Computed values

Ca4TiN4 (space group #2) by r²SCAN shifted to the HSE06 gap => RI (long-wavelength limit) 2.36, electronic dielectric constant 5.55, optical constant n at 589 nm 2.52, long-wavelength birefringence 0.061, optical birefringence at 589 nm 0.080, photon energy hν at the 1 per micron onset of direct absorption 2.94 eV